{"formula": "diamond cubic Si", "sg": "#227", "case": "carbon–bismuth defect pair (C_i–Bi_Si), charge +1, Cs symmetry", "xc": "HSE06 at r²SCAN's lattice", "average C–Si bond length (2 bonds of the defect C, 64-site supercell, single k-point) [Å]": 1.745}
{"formula": "alpha-quartz SiO2", "sg": "P3221", "case": "C on O's site next to interstitial Cu, charge 0, C1 symmetry", "xc": "PBEsol at r²SCAN's lattice", "mean C–Si distance (defect C to 2 Si neighbours) [Å]": 1.765}